Simulation summary

r²SCAN+rVV10 gives AgI2 (R-3m) an enthalpy of formation of -0.1 eV/atom.